Calculated properties

When Pt<sub>4</sub>Si<sub>4</sub>Sr (space group P4<sub>2</sub>/nmc) is calculated with r2SCAN, the net spin moment is 0.00 μ_B/atom.